Computed values

ScMnGe (space group P-62m); r2SCAN; total magnetic moment per atom 1.19 μB/atom
Co3CuAl4 (space group P4/mmm), Cd substituting for Al (13-fold site), 1 in 16; HSE06; N(E) within ~0.4 eV of E_F 0.218 states/eV per atom
cubic Co4SnSb12 (space group Im-3), Co-site Zn, 1 of 8 replaced; optB88-vdW; N(E) within ~0.4 eV of E_F 0.468 states/eV per atom
tetragonal TiFePt2 (space group I4/mmm); PBEsol (remark: without LO-TO splitting); highest-frequency Γ mode without LO–TO splitting 254 cm⁻¹